First-principles data

- tetragonal BaAl2PtSi (I4mm, tetragonal): DFT (r2SCAN) ρ × λ parallel to the c axis 27.45 10⁻¹⁶ Ω m²
- tetragonal PdIrGeSi (P4mm, tetragonal): r²SCAN+SOC density of states N(E) averaged over approximately EF ± 0.2 eV 0.412 states/eV per atom, average electron speed at the Fermi level 5.289 10⁵ m/s
- orthorhombic MgP2 (Pna21, orthorhombic): DFT-PBEsol CBM effective mass 0.49 m_0
- orthorhombic Hf3Ru (Immm, orthorhombic): DFT (r2SCAN) frequency of the lowest Γ-point optical mode (negative values denote imaginary frequencies) 86.49 cm-1
- rhombohedral NbBSe (R-3m, rhombohedral), under uniaxial strain of +0.75% in the [1-100] direction: HISS+SOC density of states N(E) averaged over approximately EF ± 0.2 eV 0.155 states/eV per atom
- Ba3CoN2O (P4/mmm): hybrid DFT (HSE06) formation energy -1.1 eV per atom
- CdB2GeO6 (R-3): DFT (r2SCAN) C33 185.0 GPa, C44 51.83 GPa, Hill-averaged Poisson ratio 0.300, longitudinal wave speed cL in a polycrystal 7.231 km s⁻¹, vt (polycrystal) 3.864 km s⁻¹, Debye temperature ΘD from the average sound velocity 601.6 K
- 1T-HfS2 (P-3m1, trigonal): r²SCAN+D3(BJ) lattice parameter along the a axis 3.629 Å, cell length c 5.878 Å, ρ_calc 6.008 g/cm³, average nearest-neighbor distance ⟨dNN⟩ 2.540 Å, minimum nearest-neighbour distance for Hf 2.540 Å [expt.: a = 3.63, c = 5.86 Å (hexagonal), density 6.03 g/cm³ (hexagonal, theoretical density)]